Calculations on Ba2ZnPN (P21/m) with r2SCAN+rVV10 yield a shear modulus of 25.8 GPa, an elastic modulus of 66.1 GPa, a ν of 0.28, a D_calc of 5.18 g cm⁻³, a bulk modulus of 49.6 GPa and an A^U of 0.52.
Calculations on BaRh2(P2O7)2 (P-1) with DFT (r2SCAN) yield a non-SOC r2SCAN band gap of 2.12 eV.
Calculations on LaRuSi (P4/nmm) with DFT (r2SCAN) yield a Ru NQCC (absolute value) of 49.7 MHz, a frequency of the uppermost Ru NQR line of 14.9 MHz, a zz component of the Si electric-field-gradient tensor in its principal axis system of 0.07 ×10²¹ V/m² and an electric field gradient asymmetry η at the silicon nucleus of 0.00.
With DFT (r2SCAN), we obtain for Ca2PdZn16 (R3m) a reflectivity (450 nm) of 67 %, a reflectivity (550 nm) of 66 %, a reflectivity (633 nm) of 69 % and a reflectivity (650 nm) of 70 %.
Calculations on Ti4Pd3Al2 (C2/m) with DFT (r2SCAN) yield a Ti–Pd nearest-neighbor distance of 2.64 Å and a Pd–Al nearest-neighbor distance of 2.67 Å.
Calculations on PdPtSi (Pnma) with DFT (r2SCAN) yield a DOS at EF of 0.18 per eV per atom.
Calculations on Ir-193 Mossbauer data on Ca2RuIr3Si4 (P-4m2) with DFT (r2SCAN) yield a mean isomer shift δ with respect to metallic iridium of 1.13 mm/s.
Calculations on Ca5YSe6 (C2/m) with r2SCAN+rVV10 yield an Y 4d orbital occupancy per atom of 2.0, a Se 4p orbital occupancy per atom of 5.3 and a Se 4p-band center vs. EF (occupied states) of -4.52 eV.
With DFT (r2SCAN), we obtain for Nb12Sn3Bi (Pmmm) a Bi 6s orbital occupancy per atom of 1.4, a Bi 6s-band center vs. EF (occupied states) of -12.07 eV, a Bi 6p orbital occupancy per atom of 3.3 and a Bi 6p-band center vs. EF (occupied states) of -4.02 eV.
With r2SCAN+U, we obtain for BaSm2NiO5 (Immm) an average Bader charge of Ba of 1.56 e, an average Bader charge of Sm of 2.12 e, an average Bader charge of Ni of 1.25 e and an average Bader charge of O of -1.41 e.
Calculations on Rh4AgZnGa2 (P4/mmm) with DFT (r2SCAN) yield an absorption cross section per unit volume of a small sphere in water from 400 to 700 nm of 18 μm²/μm³ and an absorption cross section per unit volume of a small sphere in water from 700 to 1350 nm of 7.1 μm²/μm³.
With DFT (r2SCAN), we obtain for CoAsP (P21/c) a hole effective mass mh* at 11° from the (001) normal of 0.39 m₀, an effective mass of holes in the b direction of 0.67 m₀ and an effective hole mass along a direction 11° from the a axis of 1.1 m₀.
Calculations on Rb2Ce2ScS6 (C2/m) with r2SCAN+rVV10 yield a local magnetic moment on Ce of 0.55 Bohr magnetons.
With DFT (r2SCAN), we obtain for Co4Al3Ge (Pmmm) a logarithmic volume derivative of the magnetic moment of 1.91 and a bulk modulus of 185 GPa.
With DFT (r2SCAN), we obtain for Y2NiSb (Pnma) a calculated band gap with SOC of 0.00 eV.
With DFT (r2SCAN), we obtain for LaMg2Ga (Cmcm) a Mg–Ga nearest-neighbor distance of 2.84 Å and a La–Ga nearest-neighbor distance of 3.21 Å.